First-principles data

[HSE06] ordered Mg0.5Zn0.5S in P-4m2, tetragonal: highest principal lattice thermal conductivity at 300 K from the Peierls–Boltzmann equation with the HSE06 hybrid functional = 18.71 W m-1 K-1
[HSE06] orthorhombic calcium zirconium oxide: highest principal lattice thermal conductivity at 300 K from the Peierls–Boltzmann equation with the HSE06 hybrid functional = 4.64 W m-1 K-1